Calculated properties

AlN, Be substituting for Al neighboring H at an interstitial site (Be_Al–Hᵢ), charge -1, spin 1/2, about Cs symmetry, nucleus: Al with 4 N at 1.90 to 1.92 Å and 1 H at 2.05 Å, 2.05 Å from the atom with the most spin; r2SCAN on HSE06 geometries (remark: this charge is never the stable one; the sign means little, as η is near 1); ²⁷Al CQ: -1.82 MHz
the reaction CO2* → CO* + O* on Al/Co-terminated CoAl(110) precovered with 6.6 CO per nm², 0.91 nm² cell; harmonic transition-state theory on r2SCAN+rVV10//rev-vdW-DF2 (remark: the same calculation in rev-vdW-DF2 missed its lab check on clean surfaces' barriers; the layer rearranges into a higher form than its reference, and a lower one may exist; any barrier to entering the layer is left out; the slab's lower magnetic state isn't used); log₁₀ of the reaction probability per gas-surface collision at 300 °C, without blocking by the layer: 0.0
a single V adatom on bare β-Mo2N(001); r2SCAN+rVV10 (remark: this method missed its lab check on metal adatoms; the slab's magnetism may be an artefact); adsorption energy referenced to the isolated gas-phase atom (negative if bound): -3.409 eV
PtSSe (S-Pt-Se from the bottom) on SnS₂ bilayer sliding from AbC AbC to AbC BcA stacking, anion positions in capital letters, lowest plane first, strained to remove the lattice mismatch; rev-vdW-DF2 (remark: not checked against measurements); lattice constant: 3.651 angstrom; change in the electrostatic potential rise from the vacuum below to the vacuum above: 111.6 mV; half the magnitude of the change in 2D out-of-plane polarization on switching: 0.494 pC/m